First-principles data

harmonic transition-state theory on rev-vdW-DF2 gives the reaction Ir(hfac)(CO)2* → Ir(CO)2* + hfac* on Ir(111) precovered with 5.6 CO per nm² (1.61 nm² cell, hfac: hexafluoroacetylacetonate) (remark: this method missed its lab check on clean surfaces' barriers; DFT didn't follow the whole path; may be too fast, as any rise to the separated fragments isn't counted) a log10 of the forward rate constant in s⁻¹ (200 °C) of 6.4, a log10 of the forward rate constant in s⁻¹ (300 °C) of 7.5, a log10 of the forward rate constant in s⁻¹ (400 °C) of 8.4 and a log10 of the reaction probability per collision from the gas (300 °C, if the layer doesn't block it) of -0.1.
harmonic transition-state theory on optB88-vdW//rev-vdW-DF2 gives the reaction Ni(CH3CH(CH2)CH3)Cl* → Ni(CH3C(CH2)CH3)Cl* + H* on Al-terminated NiAl(100) (remark: the same calculation in rev-vdW-DF2 missed its lab check on barriers; the barrier may be too low, as DFT didn't follow the whole path) a log10 of the forward rate constant in s⁻¹ (200 °C) of 9.2, a log10 of the forward rate constant in s⁻¹ (300 °C) of 9.9 and a log10 of the forward rate constant in s⁻¹ (400 °C) of 10.4.
harmonic transition-state theory on rev-vdW-DF2 gives the reaction AlH(CH3)2* → Al(CH3)2* + H* on Al-terminated γ-TiAl(110) precovered with 17.5 Al per nm² (1.37 nm² surface supercell) (remark: this method missed its lab check on clean surfaces' barriers; an adsorbed state may be short-lived) a log10 of the forward rate constant in s⁻¹ (200 °C) of 8.8, a log10 of the forward rate constant in s⁻¹ (300 °C) of 9.7, a log10 of the forward rate constant in s⁻¹ (400 °C) of 10.4 and a log10 of the backward rate constant in s⁻¹ (300 °C, per site at unit coverages) of 11.6.
harmonic transition-state theory on rev-vdW-DF2 gives the dissociation of SiHI2* into SiI2* and H* on the Si-terminated Mo3Si(110) surface precovered with 11.8 Si atoms/nm² (1.35 nm² surface supercell) (remark: this method missed its lab check on clean surfaces' barriers) a log10 of the forward rate constant in s⁻¹ (200 °C) of 5.7, a log10 of the forward rate constant in s⁻¹ (300 °C) of 6.9 and a log10 of the forward rate constant in s⁻¹ (400 °C) of 7.8.